* orthorhombic YbCuSb (Cmc2_1, no. 36), tin substitutional on antimony, site fraction 1/8: PBEsol (remark: doubtful) ΔE_sub 0.32 eV